Task: estimate the r2SCAN result for Al at the Σ5 (210)[001] symmetric tilt grain boundary in fcc Cu (substituting for Cu 1.1 Å from the boundary plane, one solute atom per 0.86 nm²) (remark: this method missed its lab check).
Answer: segregation energy from a substitutional site in bulk Cu (negative if bound) 0.01 eV